DFT results

## NiAl [Pm-3m], V migration by the vacancy mechanism, on Al's site, paired with a vacancy of Al, rich limits set by the pure elements or spontaneous vacancies, ignoring other compounds
r²SCAN results
remark: this method missed its lab check; diffusion in real samples may be far faster
activation energy of diffusion with equilibrium vacancies (Ni-rich): 2.99 eV
activation energy of diffusion with equilibrium vacancies (Al-rich): 4.05 eV

## Pd2Si [No. 189], Nb diffusion by exchange with a vacancy, on Pd's site, paired with a vacancy of Pd, rich limits set by the pure elements or spontaneous vacancies, ignoring other compounds
RPBE on r2SCAN geometries results
remark: the same calculation in r2SCAN missed its lab check; diffusion in real samples may be far faster
activation energy of diffusion with equilibrium vacancies (Pd-rich): 3.00 eV
activation energy of diffusion with equilibrium vacancies (Si-rich): 2.01 eV